(001) tetragonal Mg5Pd3 surface (I4/mcm) by r²SCAN+rVV10 -> surface energy 1.15 J/m²